Simulation summary

[transition-state theory on ωB97M-V//r2SCAN+rVV10] methylated a-SiO2 representing SiOCH, with surface densities of 2.8 nm⁻² for Si-CH3 and 1.4 nm⁻² for OH, NH3 adsorbed on a full inhibitor layer of (dimethylamino)trimethylsilane (bound by SiMe3(NMe2) + H* → SiC3H9* + C2H7N; 0.7 per nm²), simulation cell cross-section 1.45 nm² (remark: r2SCAN+rVV10 missed its lab check on layers' densities and losses; one patch of a glass that a learned potential made; the slab may have a lower form): kB T² d ln k_des/dT for molecular desorption at 250 °C = 0.25 eV, common logarithm of k_des in s⁻¹ for the molecularly adsorbed species leaving intact at 150 °C = 11.1, common logarithm of k_des in s⁻¹ for the molecularly adsorbed species leaving intact at 250 °C = 11.7, common logarithm of k_des in s⁻¹ for the molecularly adsorbed species leaving intact at 350 °C = 12.0, common logarithm of k_des in s⁻¹ for the molecularly adsorbed species leaving intact at 450 °C = 12.3